DFT results

CsCu12Ni8Te4 [P4/mmm, #123] | r²SCAN+rVV10 | magnetic moment 0.00 μB/atom
KBa2AlO4 [Pnma] | DFT-r2SCAN | calculated band gap 4.44 eV
AuC3Ta4 [P6_3/mmc, #194] | DFT-r2SCAN | magnetic moment 0.00 μB/atom
O5SnTh2 [P-3m1, #164] | DFT-r2SCAN | shear modulus 55 GPa | Young's modulus 133 GPa
As2CaO6 [P-31m, #162] | DFT-r2SCAN | formation energy -1.94 eV/atom
InLiS2 [R-3m, #166] | G0W0 from r²SCAN (with r²SCAN's spin-orbit coupling added) | calculated least direct gap by G0W0 with spin-orbit coupling 3.24 eV | calculated excess of the least direct gap over the band gap by G0W0 with spin-orbit coupling 0.20 eV
KVO2(SO4)·3H2O [P21] | r²SCAN+rVV10 | magnetic moment 0.00 μB/atom
Ag7EuF32O8TiV7 [P1, #1] | DFT-r2SCAN | density 4.65 g/cm³ | energy above competing phases 16 meV/atom | cohesive energy 4.61 eV/atom
CdGe3Li6S8Te2 [C2, #5] | DFT-r2SCAN | calculated band gap 2.43 eV
AsCu3MoSe3 [Pma2, #28] | DD-r²SCANH with spin-orbit coupling | calculated band gap 1.26 eV
Cs2Ca2HfNb2O10 [P21/c] | r²SCAN, for its lowest face | surface energy 0.07 J/m² | ionisation energy of the face 2.99 eV
B7Sc2W5 [Cmcm, #63], (1 1 1)-oriented surface | DFT-r2SCAN | work function 4.40 eV
ε-NTi2 [P4_2/mnm, #136], dilute-limit O incorporation | DFT-r2SCAN | heat of solution of O on N's site -5.86 eV | heat of solution of O on N's site at saturation 0.08 eV | change of volume by one atom of O on N's site -0.3 Å³
CNPa [C2/m, #12] | DFT-r2SCAN | volume 13.8 Å³/atom
BeCN2Si2 [Cm, #8] | DFT-HSE06 | magnetic moment 0.00 μB/atom
BeCl12Th4Zr2 [P-1, #2] | r²SCAN+rVV10 | density 4.89 g/cm³ | energy above competing phases 75 meV/atom | cohesive energy 4.99 eV/atom
Sr15W8PoO40 [P1] | DFT-r2SCAN | magnetic moment 0.00 μB/atom
K6Nb5O28V5 [Cm, #8] | DFT-r2SCAN | shear modulus 24 GPa | Young's modulus 61 GPa
CsYTiNbO6F [P21] | DFT-HSE06 | calculated band gap 4.86 eV
O6P4 [P2_1/m, #11] | DFT-HSE06 | calculated band gap 4.82 eV
Nb3Pd [Pm-3n] | DFT-r2SCAN | formation energy -0.16 eV/atom
HgPdZr [Pnma, #62] | DFT-r2SCAN | bulk modulus 133 GPa
C2In2Ta3 [P-3m1, #164], compare: mixture | DFT-PBEsol | volume in PBEsol 15.30 Å³ per atom | formation energy in PBEsol -0.458 eV per atom
Na3SrTaO5 [P-1] | DFT-r2SCAN | shear modulus 44 GPa | Young's modulus 110 GPa